{"formula": "TiTaW4 intermetallic", "sg": "Cmmm, No. 65", "xc": "DFT-LDA", "density of states within about 0.2 eV of the Fermi energy [states/eV per atom]": 0.652}
{"formula": "Au3Ge2 (gold germanide)", "sg": "P-1, No. 2", "case": "(100) slab, d_slab = 9.8 Å", "xc": "hybrid DFT (HSE06)", "density of states within about 0.2 eV of the Fermi energy [states/eV per atom]": 0.318}
{"formula": "Zr6CO2", "sg": "P-31m", "case": "(10-10) surface, 19.5 Å film", "xc": "N12", "density of states within about 0.2 eV of the Fermi energy [states/eV per atom]": 0.855}
{"formula": "Sc6RuGa2 intermetallic", "sg": "P-62m, No. 189", "xc": "DFT (r2SCAN)", "density of states within about 0.2 eV of the Fermi energy [states/eV per atom]": 0.914}
{"formula": "YbHg3", "sg": "P63/mmc", "case": "(10-10) surface, 11.2 Å film", "xc": "hybrid DFT (HSE06)", "remark": "doubtful", "density of states within about 0.2 eV of the Fermi energy [states/eV per atom]": 0.372}
{"formula": "Ti3Zn2O", "sg": "P4132", "case": "(001) surface, 6.7 Å film", "xc": "hybrid DFT (HSE06)", "density of states within about 0.2 eV of the Fermi energy [states/eV per atom]": 0.444}
{"formula": "ScIrGa intermetallic", "sg": "Pnma, No. 62", "case": "(100) slab, d_slab = 12.6 Å", "xc": "DFT-LDA", "density of states within about 0.2 eV of the Fermi energy [states/eV per atom]": 0.640}
{"formula": "Pd8ZnIn2", "sg": "C2/m", "case": "(110) surface, 3.9 Å film", "xc": "DFT (r2SCAN)", "density of states within about 0.2 eV of the Fermi energy [states/eV per atom]": 0.498}
{"formula": "IrCo", "sg": "P-6m2", "xc": "HISS", "density of states within about 0.2 eV of the Fermi energy [states/eV per atom]": 0.498, "spin polarization near the Fermi level [%]": -51.81, "largest single-site spin moment (m_max) [μ_B]": 2.254}
{"formula": "Zr4CuAs", "sg": "P4/mcc", "case": "(101) surface, 4.1 Å film", "xc": "N12", "density of states within about 0.2 eV of the Fermi energy [states/eV per atom]": 1.149}
{"formula": "Sc3CoIn2 intermetallic", "sg": "P4/mmm, No. 123", "case": "(110) slab, d_slab = 6.7 Å", "xc": "vdW-DF2", "density of states within about 0.2 eV of the Fermi energy [states/eV per atom]": 1.054, "spin polarization near the Fermi level [%]": 0.86, "largest single-site spin moment (m_max) [μ_B]": 0.980}
{"formula": "Hf3N2 (hafnium nitride)", "sg": "R-3c, No. 167", "case": "(10-11) slab, d_slab = 9.1 Å", "xc": "MS-PBEl", "density of states within about 0.2 eV of the Fermi energy [states/eV per atom]": 0.511}
{"formula": "DyTiGe (dysprosium titanium germanide)", "case": "(001)-oriented slab, about 8 Å thick, with scandium in place of the outermost dysprosium", "xc": "HLE17", "density of states within about 0.2 eV of the Fermi energy [states/eV per atom]": 0.611, "spin polarization near the Fermi level [%]": 15.59, "largest single-site spin moment (m_max) [μ_B]": 1.014}
{"formula": "CaPdGe", "sg": "P21/c", "case": "(010) surface, 11.4 Å film", "xc": "SOGGA", "density of states within about 0.2 eV of the Fermi energy [states/eV per atom]": 0.499}
{"formula": "MnP-type FeAs(001)", "sg": "Pnma, No. 62", "case": "d_slab = 8.9 Å", "xc": "hybrid DFT (HSE06)", "remark": "not the ground state", "density of states within about 0.2 eV of the Fermi energy [states/eV per atom]": 0.197, "spin polarization near the Fermi level [%]": 56.45, "largest single-site spin moment (m_max) [μ_B]": 2.885}
{"formula": "Cu2Sb3 (copper antimonide)", "sg": "R-3c, No. 167", "case": "(10-10) slab, d_slab = 8.1 Å", "xc": "hybrid DFT (HSE06)", "density of states within about 0.2 eV of the Fermi energy [states/eV per atom]": 0.331}
{"formula": "Fe", "sg": "Fm-3m", "xc": "DFT (r2SCAN)", "density of states within about 0.2 eV of the Fermi energy [states/eV per atom]": 0.796, "average v_F [10⁵ m/s]": 4.462, "spin polarization near the Fermi level [%]": -67.03}
{"formula": "Tl2CrF6 (thallium chromium fluoride)", "sg": "P-3m1, No. 164", "case": "(10-11) slab, d_slab = 10.4 Å", "xc": "WC", "density of states within about 0.2 eV of the Fermi energy [states/eV per atom]": 0.735, "spin polarization near the Fermi level [%]": 100, "largest single-site spin moment (m_max) [μ_B]": 1.938}
{"formula": "Ca2Cu2Ga intermetallic", "case": "(100)-oriented slab, about 8 Å thick, with magnesium in place of the outermost calcium", "xc": "hybrid DFT (HSE06)", "density of states within about 0.2 eV of the Fermi energy [states/eV per atom]": 0.396}
{"formula": "La3Co2Ge4 (lanthanum cobalt germanide)", "sg": "C2/m, No. 12", "case": "(010) slab, d_slab = 4.2 Å", "xc": "BEEF-vdW", "density of states within about 0.2 eV of the Fermi energy [states/eV per atom]": 0.747}
{"formula": "Ti3W3Al2 intermetallic", "sg": "R32, No. 155", "case": "(10-10) slab, d_slab = 10.2 Å", "xc": "r2SCAN+SOC", "density of states within about 0.2 eV of the Fermi energy [states/eV per atom]": 0.921}
{"formula": "BaLaNi2As2 (barium lanthanum nickel arsenide)", "sg": "P-3m1, No. 164", "case": "(11-20) slab, d_slab = 4.1 Å", "xc": "hybrid DFT (HSE06)", "density of states within about 0.2 eV of the Fermi energy [states/eV per atom]": 0.424}
{"formula": "Co3NiCu3", "sg": "Imm2", "case": "(010) surface, 7.0 Å film", "xc": "DFT (PBEsol)", "density of states within about 0.2 eV of the Fermi energy [states/eV per atom]": 0.918, "spin polarization near the Fermi level [%]": -59.52, "largest single-site spin moment (m_max) [μ_B]": 1.835}
{"formula": "NpPt intermetallic", "sg": "Cmcm, No. 63", "case": "(010) slab, d_slab = 10.3 Å", "xc": "rMS-RPBEl", "density of states within about 0.2 eV of the Fermi energy [states/eV per atom]": 3.393, "spin polarization near the Fermi level [%]": 81.60, "largest single-site spin moment (m_max) [μ_B]": 3.829}
{"formula": "La2ScTiO6", "sg": "P21/c", "case": "(010) surface, 8.5 Å film", "xc": "DFT (PBEsol)", "density of states within about 0.2 eV of the Fermi energy [states/eV per atom]": 0.194, "spin polarization near the Fermi level [%]": 72.11, "largest single-site spin moment (m_max) [μ_B]": 0.523}
{"formula": "BaPd2Ga", "sg": "Pmmn", "xc": "hybrid DFT (HSE06)", "density of states within about 0.2 eV of the Fermi energy [states/eV per atom]": 0.318}
{"formula": "Ag2In5Sn", "sg": "Cm", "case": "(010) surface, 4.8 Å film", "xc": "HSEsol", "remark": "doubtful", "density of states within about 0.2 eV of the Fermi energy [states/eV per atom]": 0.339}
{"formula": "NbPt3 intermetallic", "case": "(100)-oriented slab, about 9 Å thick, with gold in place of the outermost platinum", "xc": "HSE03", "density of states within about 0.2 eV of the Fermi energy [states/eV per atom]": 0.468}
{"formula": "RuZn3 intermetallic", "sg": "I4/mmm, No. 139", "case": "(100) slab, d_slab = 5.6 Å", "xc": "DFT (PBEsol)", "density of states within about 0.2 eV of the Fermi energy [states/eV per atom]": 0.851}
{"formula": "Hf3NbC2Si2(11-20)", "sg": "P3m1, No. 156", "case": "d_slab = 6.4 Å", "xc": "DFT (PBEsol)", "density of states within about 0.2 eV of the Fermi energy [states/eV per atom]": 0.580}
{"formula": "MoCo3Al2 intermetallic", "sg": "P4/mmm, No. 123", "case": "(110) slab, d_slab = 3.9 Å", "xc": "DFT (r2SCAN)", "density of states within about 0.2 eV of the Fermi energy [states/eV per atom]": 0.743, "spin polarization near the Fermi level [%]": -46.13}
{"formula": "YCuPb", "sg": "P63mc", "case": "(10-10) surface, 3.9 Å film", "xc": "DFT (r2SCAN)", "density of states within about 0.2 eV of the Fermi energy [states/eV per atom]": 0.675}